According to DFT (r2SCAN), the (101) face of Fe1 Mn2 [#139] has a surface energy per unit area of 2.0 J m-2.
At the DFT (r2SCAN) level, the (211) face of Cs16 F15 I1 [#225] (remark: perhaps lowered by a distortion) shows a surface energy per unit area of 0.1 J m-2.
According to DFT (r2SCAN), the (100) surface of ErIrGa [Pnma] has a surface energy per unit area of 1.5 J m-2.
At the DFT (r2SCAN) level, the (0001) face of Cu3 Dy4 Ga1 [#166] shows a surface energy per unit area of 1.3 J m-2.
According to DFT (r2SCAN), the (11-20) surface of Ti2Ga [P63/mmc] has a surface energy per unit area of 1.9 J m-2.
At the r²SCAN+rVV10 level, the (101) face of Be1 Hg2 Te3 [#9] shows a surface energy per unit area of 0.3 J m-2.
According to DFT (r2SCAN), the (001) face of orthorhombic LiCuVO4 has a surface energy per unit area of 0.5 J m-2.
At the DFT (r2SCAN) level, the (011) face of Nd1 Pd2 Si1 [#62] shows a surface energy per unit area of 1.2 J m-2.
At the DFT (r2SCAN) level, the (10-10) surface of Ti4GaN2 [P63/mmc] shows a surface energy per unit area of 2.0 J m-2.
According to DFT (r2SCAN), the (0001) face of Ce1 Ir3 [#166] has a surface energy per unit area of 1.9 J m-2.
According to DFT (r2SCAN), the (10-10) face of Au2 Ga1 In1 O4 [#164] has a surface energy per unit area of 0.7 J m-2.
At the DFT (r2SCAN) level, the (010) face of Cs1 F6 H1 Hg1 [#8] shows a surface energy per unit area of 0.2 J m-2.
According to r²SCAN+rVV10, the (141) surface of Ag2GeTe2Se [Imm2] has a surface energy per unit area of 0.4 J m-2.
At the DFT (r2SCAN) level, the (010) face of Al2 Ga1 In1 O6 [#8] shows a surface energy per unit area of 1.7 J m-2.
According to DFT (r2SCAN), the (001) face of Ag2 Ba1 S4 Si1 [#121] has a surface energy per unit area of 0.4 J m-2.
At the DFT (r2SCAN) level, the (01-11) face of Cu1 Li1 Pd1 [#156] shows a surface energy per unit area of 1.2 J m-2.